| crystal | symmetry | system | functional | remark | surface energy [J/m2] |
|---|---|---|---|---|---|
| LaYAgCu | F-43m | (110) surface, 12.7 Å film | DFT (r2SCAN) | - | 0.93 |
| Ti₃Fe₂Al(101) | P4/mmm, #123 | d_slab = 5.6 Å | EAM (force field) | - | 1.56 |
| TiCuGeSi(101) | P4/nmm, #129 | d_slab = 10.0 Å | PET-OMat-S (machine-learned potential) | - | 1.61 |
| In2Al3P2As3 | C2 | (100) surface, 4.5 Å film | hybrid DFT (HSE06) | - | 1.17 |
| Rh₂Zn₄GeSi(112̄0) | P6̄m2, #187 | d_slab = 4.1 Å | PET-OMat-S (machine-learned potential) | - | 1.14 |
| PtCu(110) | Pmc2₁, #26 | d_slab = 4.5 Å | hybrid DFT (HSE06) | doubtful: it includes the strain energy of another functional's geometry | 1.57 |
| Ni4InSn6 | I-42m | (001) surface, 4.7 Å film | hybrid DFT (HSE06) | doubtful: it includes the strain energy of another functional's geometry | 0.86 |
| Ni5As2 | Ibam | (010) surface, 11.2 Å film | DFT (r2SCAN) | - | 1.61 |
| LaAg₂Zn(112̄0) | R3̄m, #166 | d_slab = 6.9 Å | r2SCAN+SOC | doubtful: it includes the strain energy of another functional's geometry | 0.97 |
| SrIn₂SnO₆(112̄0) | R3̄, #148 | d_slab = 5.5 Å | MACE-MPA-0 (machine-learned potential) | - | 0.88 |
| Nb₂Co₃Zn₂(101̄1) | R3̄m, #166 | d_slab = 10.7 Å | MACE-MPA-0 (machine-learned potential) | - | 2.17 |
| delafossite RhPdO₂(101̄0) | - | d_slab = 4.4 Å | MS-PBEl | doubtful: it includes the strain energy of another functional's geometry | 1.21 |